{"formula": "wurtzite GaN", "sg": "P63mc", "case": "F on N's site next to In on Ga's site, charge +2, atom: N with 3 Ga at 1.92 to 1.96 Å and 1 In at 2.07 Å, 2.1 Å from the defect", "xc": "PBEsol ΔSCF on r²SCAN geometries", "remark": "such values missed their lab check", "N 1s BE shift vs. pristine crystal [eV]": 0.73}
{"formula": "amorphous In-Ga-Zn-O (In:Ga:Zn = 2:3:1)", "case": "O atom (bonded to 1 In and 2 Ga; 2.30 Å from the defect) at interstitial H (charge +1; as a hydroxyl; nearest metals Ga at 2.4 Å, In at 2.5 Å, Ga at 2.5 Å, Ga at 2.8 Å and Ga at 3.0 Å)", "xc": "LAK on r²SCAN geometries", "remark": "such values missed their lab check; a learned potential made the glass; includes a lasting rearrangement of the glass", "¹⁷O C_Q [MHz]": 5.13}